{"compound": "gas-phase negative ion formation via e⁻ + NbF4(NCO) → NbF3(NCO) + F⁻", "method": "r²SCAN-D4//ωB97X-D3(BJ)", "remark": "not checked against measurements", "thermochemical reaction threshold ΔE(0 K) [eV]": 2.12}
{"compound": "the gas-phase dissociative ionization e⁻ + Zn(SiCl3)Cl → Zn(SiCl3)⁺ + Cl + 2 e⁻", "method": "ωB97M-V//ωB97X-D3(BJ)", "remark": "not checked against measurements", "thermochemical reaction threshold ΔE(0 K) [eV]": 11.73}
{"compound": "gas-phase dissociative ionization e⁻ + SeH(vinyl) → Se(vinyl)⁺ (rearranged) + H + 2 e⁻", "method": "CCSD(T)//ωB97X-D3(BJ)", "remark": "not checked against measurements; a ground state's spin is unsure", "thermochemical reaction threshold ΔE(0 K) [eV]": 11.56}
{"compound": "the gas-phase dissociative ionization e⁻ + MoBr2(CO) → MoBr2⁺ + CO + 2 e⁻", "method": "B2GP-PLYP-D3(BJ)//ωB97X-D3(BJ)", "remark": "not checked against measurements", "thermochemical reaction threshold ΔE(0 K) [eV]": 9.44}
{"compound": "dissociative ionization of gas-phase TiCl(OH)3 by electron impact to give Ti(OH)3⁺ + Cl + 2e⁻", "method": "PBE0-D3(BJ)//ωB97X-D3(BJ)", "remark": "not checked against measurements", "thermochemical reaction threshold ΔE(0 K) [eV]": 11.53}
{"compound": "gas-phase negative ion formation via e⁻ + NiHI → NiI + H⁻", "method": "PBE0-D3(BJ)//ωB97X-D3(BJ)", "remark": "not checked against measurements", "thermochemical reaction threshold ΔE(0 K) [eV]": 1.58}
{"compound": "the gas-phase dissociative ionization e⁻ + MgH(NHMe) → Mg(NHMe)⁺ + H + 2 e⁻", "method": "r²SCAN-D4//ωB97X-D3(BJ)", "remark": "not checked against measurements", "thermochemical reaction threshold ΔE(0 K) [eV]": 9.94}
{"compound": "gas-phase dissociative attachment (e + AlCl(NH2) → NH2 + AlCl⁻)", "method": "B2GP-PLYP-D3(BJ)//ωB97X-D3(BJ)", "remark": "not checked against measurements", "thermochemical reaction threshold ΔE(0 K) [eV]": 2.40}
{"compound": "the gas-phase dissociative electron attachment e⁻ + SiH3(nPr) → SiH2(nPr)⁻ + H", "method": "r²SCAN-D4//ωB97X-D3(BJ)", "remark": "not checked against measurements", "thermochemical reaction threshold ΔE(0 K) [eV]": 2.64}
{"compound": "gas-phase ion-pair dissociation e⁻ + C2F3Br → CF2CBr⁺ + F⁻ + e⁻", "system": "parent molecule: bromotrifluoroethylene", "method": "CCSD(T)//ωB97X-D3(BJ)", "remark": "not checked against measurements; a ground state's spin is unsure", "thermochemical reaction threshold ΔE(0 K) [eV]": 10.88}
{"compound": "the gas-phase dissociative electron attachment e⁻ + SnMeBr3 → SnBr3 + CH3⁻", "method": "PBE0-D3(BJ)//ωB97X-D3(BJ)", "remark": "not checked against measurements", "thermochemical reaction threshold ΔE(0 K) [eV]": 2.74}
{"compound": "electron-induced heterolysis YO(OH) → YO⁺ + OH⁻ in the gas phase", "method": "B2GP-PLYP-D3(BJ)//ωB97X-D3(BJ)", "remark": "not checked against measurements", "thermochemical reaction threshold ΔE(0 K) [eV]": 8.93}